{"compound": "KCu2Se2", "space_group": "I4/mmm", "system": "(001) surface", "method": "r2SCAN+rVV10", "surface energy [J/m2]": 0.44}
{"compound": "magnesium zinc telluride (MgZnTe₂)", "space_group": "I-42d", "system": "wavelength: 455, thickness: 2000, diameter: 80, bias: 5, gap: HSE06, bands: semilocal", "method": "a photodiode's simulation (drift-diffusion, with HSE06's gap and AMSET on r2SCAN's bands)", "photodiode bandwidth [GHz]": 9.39, "quantum efficiency at 455 nm [%]": 99, "bandwidth-efficiency product [GHz]": 9.33, "saturation current density [A/cm²]": 806.2}
{"compound": "BiSbO₃", "space_group": "P4₁", "method": "DFT (r2SCAN)", "volume [Å³/atom]": 16.1}
{"compound": "RuO4", "space_group": "P-43n", "method": "the Bethe-Salpeter equation for an X-ray absorption spectrum (on r2SCAN's bands)", "remark": "at one of O's 2 sites", "cross-section at the first peak of the O K edge by the Bethe-Salpeter equation [Mb]": 3.95}